First-principles data

ωB97X-D3(BJ) predicts that vapor-phase SiH4 addition to OsO4 producing OsH(O)3(SiH3O) (remark: a species has a lower, rearranged form) has a Hirshfeld charge on the Os in the product of 0.86 e and a Hirshfeld charge on the Si in the product of 0.38 e.